First-principles data

We ran DFT-PBE on FeNiCsAs₂ in I4̄m2 and found that its mean density of states in a window of roughly ±0.2 eV centred on E_F is 0.521 states/eV per atom.
When Ga₂PdLi in Fm3̄m is calculated with DFT (r2SCAN), the mean density of states in a window of roughly ±0.2 eV centred on E_F is 0.211 states/eV per atom and the Fermi velocity averaged over the Fermi surface is 11.29 10⁵ m/s.
We ran DFT-PBEsol on Ti₂CN in R3̄m and found that its mean density of states in a window of roughly ±0.2 eV centred on E_F is 0.322 states/eV per atom and its Fermi velocity averaged over the Fermi surface is 6.143 10⁵ m/s.
When NbMo₃N₄ in Pm3̄m is calculated with DFT (r2SCAN) (remark: doubtful), the mean density of states in a window of roughly ±0.2 eV centred on E_F is 0.554 states/eV per atom.